formula  case  method  remark  optical permittivity perpendicular to c  optical permittivity along c
wurtzite AlN alloyed with Ga and Y at 12.5% and 12.5% of the cation sites, respectively  relaxed lattice parameters and positions (zero stress), one Al36Ga6Y6N48 SQS, no configurational averaging  r2SCAN+rVV10  this method missed its lab check  4.76  4.89
wurtzite AlN alloyed with Zn and Ti at 16.7% and 16.7% of the cation sites, respectively  (0001) layer biaxially strained by +2%, one Al32Zn8Ti8N48 quasirandom cell, no configurational averaging  DFT (PBEsol)  the same calculation in r2SCAN+rVV10 missed its lab check  5.84  6.26
wurtzite GaN alloyed with Li and Ti at 2.08% and 4.17% of the cation sites, respectively  relaxed lattice parameters and positions (zero stress), one Ga45Ti2LiN48 SQS, no configurational averaging  r2SCAN meta-GGA  the same calculation in r2SCAN+rVV10 missed its lab check  5.52  5.71
wurtzite AlN alloyed with Ca and Zr at 8.33% and 8.33% of the cation sites, respectively  (0001) layer biaxially strained by +1%, one Al40Ca4Zr4N48 quasirandom cell, no configurational averaging  r2SCAN meta-GGA  the same calculation in r2SCAN+rVV10 missed its lab check  4.68  4.89
wurtzite Ga0.75Sc0.25N with La on 12.5% of the cation sites  stress-free, one quasi-random Ga30Sc12La6N48 cell  r2SCAN meta-GGA  the same calculation in r2SCAN+rVV10 missed its lab check  6.18  6.33
wurtzite AlN with B on 16.7% of the cation sites, with the dopants filling whole columns along c  stress-free, Al40B8N48 cell  DFT-LDA  the same calculation in r2SCAN+rVV10 missed its lab check  4.58  4.78
In-substituted wurtzite AlN (16.7% cation-site substitution)  (0001) layer biaxially strained by +2%, one Al40In8N48 quasirandom cell, no configurational averaging  DFT (PBEsol)  the same calculation in r2SCAN+rVV10 missed its lab check  5.07  5.27
wurtzite GaN with Y on 33.3% of the cation sites  stress-free, one quasi-random Ga32Y16N48 cell  DFT-LDA  the same calculation in r2SCAN+rVV10 missed its lab check  6.48  6.52
wurtzite Al0.67Sc0.33N with Ca on 2.08% of the cation sites and O on 2.08% of the anion sites  stress-free, one quasi-random Al31Sc16CaN47O cell  r2SCAN+rVV10  this method missed its lab check  4.97  5.19
wurtzite AlN with Zn on 4.17% of the cation sites and Si on 4.17% of the cation sites  stress-free, one quasi-random Al44Zn2Si2N48 cell  r2SCAN+rVV10  this method missed its lab check  4.25  4.45
wurtzite AlN alloyed with Ga and Gd at 8.33% and 8.33% of the cation sites, respectively  relaxed lattice parameters and positions (zero stress), one Al40Ga4Gd4N48 SQS, no configurational averaging  DFT-LDA  the same calculation in r2SCAN+rVV10 missed its lab check  4.97  5.10
wurtzite Al0.75Sc0.25N with Mg on 2.08% of the cation sites and Hf on 2.08% of the cation sites  stress-free, one quasi-random Al34Sc12HfMgN48 cell  r2SCAN meta-GGA  the same calculation in r2SCAN+rVV10 missed its lab check  4.83  5.05